1. Ba6Zn2CdIn3 (Immm, orthorhombic): r²SCAN density of states N(E) averaged over approximately EF ± 0.4 eV 0.741 states/eV per atom
2. Pb2SeTe (Fd-3m, cubic): PBEsol cell volume per atom 30.7 Å³ per atom
3. HfZr3Co4 (Pmmm, orthorhombic): LDA density of states N(E) averaged over approximately EF ± 0.2 eV 1.109 states/eV per atom, maximum local spin moment 0.000 Bohr magnetons
4. Co3AgCu4 (P2/m, monoclinic): r²SCAN net spin moment 0.68 μ_B/atom
5. WS2, sheet, -1% biaxial strain in its plane: WC electron affinity (EA) 3.64 eV
6. Ag4CuAl5 (P4/mmm), on the lattice of Rh4CuAl5: r²SCAN average nearest-neighbour interatomic distance 2.562 Å, average of the 8 shortest interatomic distances from the Ag site 2.605 Å
7. NiAs-type CrTe: LDA orbital magnetic moment μL of the most magnetic species 0.007 Bohr magnetons
8. Fe8Al3 (R-3m, rhombohedral), spins ferromagnetic: r²SCAN unit-cell edge length a 4.088 Å, cell parameter along the c axis 27.57 Å, mass per unit volume 6.586 g/cc, average nearest-neighbour interatomic distance 2.457 Å